formula & symmetry & system & method & remark & result \\
\hline
α-quartz silicon(IV) oxide & No. 154 & Zr–Zr defect pair (ZrSi–ZrSi), charge +1, spin 1/2, about C1 symmetry, nucleus: Si with 4 O at 1.59 to 1.63 Å, 3.5 Å from the atom with the most spin & DD-PBE0 on HSE06 geometries & the isotropic part lacks core polarization & Si-29 contact hyperfine constant 2.06 MHz; ²⁹Si dipolar hyperfine coupling T (A∥ = a_iso + 2T) -0.34 MHz \\
the reaction Ru(CH3C(CH2)CHC(CH2)CH2)(dmpd)* → Ru(dmpd)* + CH3C(CH2)CHC(CH2)CH2* on Ru(10-15) & - & dmpd: 2,4-dimethylpentadienyl & harmonic transition-state theory on RPBE//rev-vdW-DF2 & only an estimate, as no saddle converged & 200 °C forward rate constant, log10(k/s⁻¹) 6.3; 300 °C forward rate constant, log10(k/s⁻¹) 7.6; 400 °C forward rate constant, log10(k/s⁻¹) 8.5; log₁₀(k_−1/s⁻¹), reverse step, per site with θ = 1 for each reacting adsorbate, T = 300 °C -2.6 \\
one C adatom on a bare (010)-oriented NiSi surface (Pnma cell with its shortest axis along b) & - & - & transition-state theory on rev-vdW-DF2 with r2SCAN+rVV10's prefactor & the same calculation in r2SCAN+rVV10 missed its lab check on barriers; probably depends on the cell's size; the thin slab distorts; the surface is metastable, as it has a lower form & hopping rate per path in the easiest direction at 25 °C 1.2e-05 s⁻¹; hopping rate per path in the easiest direction at 100 °C 0.055 s⁻¹; hopping rate per path in the easiest direction at 250 °C 800 s⁻¹; hopping rate per path in the easiest direction at 400 °C 170000 s⁻¹ \\
a single Zr adatom at an A step (with a square microfacet) of Rh(111) & - & - & r2SCAN+rVV10 & the slab's magnetism may be an artefact & energy at the lower step edge relative to the terrace -1.085 eV \\
bare, unpassivated (001) surface of the C54 polymorph of TiSi2 & - & intact adsorbed COS, at a coverage of 0.64/nm² & r2SCAN on r2SCAN+rVV10 geometries & the thin slab distorts; the surface is metastable, as it has a lower form; partly dissociated, with a bond stretched by over 18% & work function Φ of the adsorbate/substrate system 4.06 eV \\
monoclinic zirconium(IV) oxide & - & Sr–C defect pair (SrZr–CO), charge-state-specific ground-state geometry & DD-r2SCAN & the supercell may bias an open shell's anisotropy; not checked against measurements & minimum principal component of the elastic dipole tensor, charge state -1, Fermi level at the valence band maximum (positive for expansion) 12.1 eV; intermediate principal value of the force dipole tensor (elastic dipole, positive for dilation of the crystal) in the -1 charge state, E_F at the valence band top 23.5 eV; largest principal elastic dipole component, q = -1, Fermi level referenced to and set at the VBM (positive sign for lattice dilation) 31.7 eV \\
single Ta adatom at a close-packed step of fcc Co(100) & - & - & transition-state theory on RPBE & the same calculation in r2SCAN+rVV10 missed its lab check on barriers; the adatom is metastable, as it's lower once it enters or rearranges the surface & interlayer mass-transport rate per path, hopping mechanism, downward, at 25 °C 1.1e-12 s⁻¹; interlayer mass-transport rate per path, hopping mechanism, downward, at 100 °C 7.9e-08 s⁻¹; interlayer mass-transport rate per path, hopping mechanism, downward, at 250 °C 0.028 s⁻¹; interlayer mass-transport rate per path, hopping mechanism, downward, at 400 °C 33 s⁻¹ \\
ruthenium monoaluminide (RuAl) & No. 221 & H_i-O_i defect pair, CsCl prototype, 108-site supercell, pair distance 2.65 Å, 1 common host neighbour, H coordinated by 2 Ru and 2 Al, O by 2 Al and 2 Ru & r2SCAN & not checked against measurements & E_bind (> 0 attractive, < 0 repulsive) -0.030 eV \\
zinc monoselenide (ZnSe) & - & H–vacancy defect pair (H_i–v_Se), charge -1, atom: Zn with 1 Zn at 2.44 Å and 3 Se at 2.54 to 2.87 Å, 1.9 Å from the defect & r2SCAN & the vacancy's electrons may be shared out unevenly & Zn Bader charge q (ground state) 0.46 e; shift in the QTAIM atomic charge of Zn from its value in the defect-free crystal -0.34 e \\
alpha-aluminum(III) oxide & No. 167 & Zn–Y defect pair (ZnAl–YAl), charge-state-specific ground-state geometry & HSE06 & not checked against measurements & hydrostatic strain-induced shift in formation energy for charge state q = -1 at ΔV/V = -1.5%, with E_F at the valence band maximum 474 meV; hydrostatic strain-induced shift in formation energy for charge state q = -1 at ΔV/V = +1.5%, with E_F at the valence band maximum -466 meV; E_form(ε_biax = -2%) − E_form(ε_biax = 0), (001) plane, q = -1, E_F = E_V 1076 meV; E_form(ε_biax = +2%) − E_form(ε_biax = 0), (001) plane, q = -1, E_F = E_V -1260 meV; ΔE_form (-1% strain, uniaxial stress ∥ [100], q = -1, E_F at VBM, most stable orientation) 162 meV; ΔE_form (+1% strain, uniaxial stress ∥ [100], q = -1, E_F at VBM, most stable orientation) -246 meV \\
amorphous In-Ga-Zn oxide (In:Ga:Zn = 2:3:1) & - & O atom (bonded to 4 In; 2.94 Å from the defect) at an O vacancy (charge 0; the missing O was bonded to 3 In; nearest metals In at 1.8 Å, In at 2.0 Å, In at 2.5 Å, Zn at 3.4 Å and Ga at 3.5 Å) & r2SCAN & such values missed their lab check; a learned potential made the glass & electric quadrupole coupling constant C_Q of the O-17 nucleus 3.93 MHz; asymmetry parameter of the nuclear quadrupole interaction 0.31 \\
HfBr4 adsorbed on Hf/N-terminated HfN(100) & - & - & rev-vdW-DF2 & this method missed its lab check on binding energies & adsorption free energy in the harmonic approximation at 200 °C and 10 Pa -3.03 eV; adsorption free energy in the harmonic approximation at 300 °C and 10 Pa -2.75 eV; adsorption free energy in the harmonic approximation at 400 °C and 10 Pa -2.46 eV \\
zinc-blende InP & F-43m & Si on In's site next to a vacancy of P, charge +1, spin 1/2, about Cs symmetry, nucleus: P with 4 In at 2.54 to 2.59 Å, 6.62 Å from the atom with the most spin, mean of 2 alike & DD-PBE0 on HSE06 geometries & - & ∫(ρ↑ − ρ↓) dV over the atom's Voronoi cell 0.018 electrons \\
platinum dialuminide (PtAl2) & No. 225 & P at an interstitial site (P_i), most stable site, P replaces Pt and kicks it off its lattice site, P bonded to 8 Al, displaced Pt off-lattice, P referenced to P2 gas & RPBE on rescaled r2SCAN geometries & not checked against measurements; the lowest interstitial has a host atom off its site, which may take a high barrier to reach; in the undisturbed crystal it would dissolve less, bind to vacancies much more strongly and perhaps move faster & solution energy E_sol excluding zero-point energy -0.47 eV; energy of dissolution (r2SCAN ZPVE included) -0.46 eV \\
SiC & P63mc & interstitial Na at the quadruple Shockley stacking fault (4,4) on (0001), 4H polytype, Zhdanov numbers counted towards the Si face, charge +1 & PBEsol on rescaled r2SCAN geometries (VASP) & not checked against measurements; uncertain by about 0.01 eV from the potential step across the fault & E_seg to the most favorable site near the polar fault's center, referenced to the side where the guest is lower in energy (negative = binding) 0.125 eV \\
ScF3(100) at its fivefold site & - & reaction Sc(C2H5)2* + F* + Zn(C2H5)2(g) → Sc(C2H5)3* + ZnF(C2H5)(g) at a top Sc atom (originally bonded to 5 F), cell area 1.62 nm² & ωB97M-V//r2SCAN+rVV10 & not checked against measurements; includes a rearrangement of the surface & ligand-uptake reaction energy 1.94 eV \\